Q: What does HSEsol+SOC give for the (110) surface of Al₃Rh₂Nb (P4/mmm) (6.2 Å film)?
A: The electronic density of states near the Fermi level (within about 0.2 eV) is 0.494 states/eV per atom.

Q: What does r2SCAN+D3(BJ)-ATM give for the In(Ge) defect in thortveitite-type Sc₂Ge₂O₇ (1 in 6)?
A: The total magnetization of the cell is 1 μB and the maximum site-projected spin moment is 0.565 μB.

Task: estimate the PET-OMAD-S (machine-learned potential) result for HgPb₂S₃ (C2/m).
Answer: GH 17.47 GPa, E_VRH 46.34 GPa, Poisson's ratio (Voigt–Reuss–Hill average) 0.326, polycrystalline longitudinal elastic wave velocity vl 2.896 km s⁻¹, transverse elastic wave velocity in the polycrystal 1.471 km s⁻¹ and elastic Debye temperature θD 169.3 K

Task: estimate the HSE12s result for the (112̄0) surface of AlAgY (P6̄m2) (11.4 Å film) (remark: doubtful: it includes the strain energy of another functional's geometry).
Answer: surface energy 1.3 J/m^2

Task: estimate the r2SCAN result for the Ta(Y) defect in 2H delafossite CuYO₂ (25% Ta).
Answer: total magnetization of the cell 0.000 μB and maximum site-projected spin moment 0.000 μB

Q: What does r2SCAN give for the (001) surface of Ta2WMo6 (C2/m) (9.8 Å film)?
A: The mean nearest-neighbour distance is 2.591 Å, the slab thickness between the outermost nuclei is 8.723 Å and the minimum atomic pair distance r_min is 2.511 Å.

Task: estimate the PBEsol result for LiRb₂As (Cmcm).
Answer: heat of formation -0.4 eV atom⁻¹

Task: estimate the r2SCAN-L result for a (001)-oriented film of Zn₆Ag₃Au₂ (about 10 Å thick (on the ordered crystal's own axes), with Hg for the outermost Au).
Answer: electron work function 4.3 eV